- Cu (space group Fm-3m, No. 225), ordered substitutional alloy with Zn occupying 1/16 of the Cu sites, charge-neutral Cu15Zn supercell (Im-3m): DFT-r2SCAN (remark: good to about 1 Å³) volume change per Zn atom relative to the pure host 1.9 Å³